Calculated properties

* an O vacancy in amorphous In-Zn oxide (In:Zn = 1:3), mean over samples, Fermi level at the conduction band minimum, against ½O2: HSE (remark: a learned potential made the glass; not checked against measurements) formation energy at the most stable site (charge +2) 1.70 eV, formation energy at the most stable site (charge 0) 2.40 eV
* interstitial H in amorphous In-Zn oxide (In:Zn = 5:1), 174-atom sample no. 5, Fermi level at the conduction band minimum, against ½H2: HISS (remark: a learned potential made the glass; not checked against measurements) formation energy at the most stable site (charge +1) -1.34 eV, formation energy at the most stable site (charge -1, counting only the hydride at -1) 0.47 eV
* an O vacancy in amorphous In-Ga oxide (In:Ga = 3:1), 180-atom sample no. 3, Fermi level at the conduction band minimum, against ½O2: HSE (remark: a learned potential made the glass; not checked against measurements) formation energy at the most stable site (charge +2) 1.65 eV, formation energy at the most stable site (charge 0) 2.47 eV
* interstitial hydrogen in amorphous indium gallium zinc oxide (In:Ga:Zn = 1:1:2), 162-atom cell, configuration 5, Fermi energy at the conduction band edge, ½H$_{2}$ reference: HSE06 (relaxed in HSE06) (remark: a learned potential made the glass; not checked against measurements) formation energy at the most stable site (charge +1) -0.99 eV, formation energy at the most stable site (charge -1, counting only the hydride at -1) 0.77 eV
* H at an interstitial site in amorphous InGaZnO$_{4}$ formed by cooling at 3 K/ps, 168-atom cell, configuration 3, Fermi energy at the conduction band edge, ½H$_{2}$ reference: r²SCAN (remark: a learned potential made the glass; not checked against measurements) formation energy at the most stable site (charge +1) -1.02 eV, formation energy at the most stable site (charge -1, counting only the hydride at -1) 1.12 eV
* interstitial hydrogen in amorphous indium gallium zinc oxide (In:Ga:Zn = 2:2:1), 168-atom cell, configuration 5, Fermi energy at the conduction band edge, ½H$_{2}$ reference: r²SCAN (remark: a learned potential made the glass; not checked against measurements; the trap may ionise in a larger cell; includes a lasting rearrangement of the glass) formation energy at the most stable site (charge -1, as a hydroxyl beside two trapped electrons) 0.31 eV
* an O vacancy in amorphous In-Zn oxide (In:Zn = 1:5), 150-atom sample no. 4, Fermi level at the conduction band minimum, against ½O2: HSE06 (relaxed in HSE06) (remark: a learned potential made the glass; not checked against measurements; corrected for the glass's own relaxation) formation energy at the most stable site (charge +2) 1.77 eV, formation energy at the most stable site (charge 0) 2.75 eV
* interstitial H in amorphous In-Ga-Zn oxide (In:Ga:Zn = 2:1:1), 171-atom sample no. 8, Fermi level at the conduction band minimum, against ½H2: HISS (remark: a learned potential made the glass; not checked against measurements) formation energy at the most stable site (charge +1) -1.17 eV, formation energy at the most stable site (charge -1, counting only the hydride at -1) 0.52 eV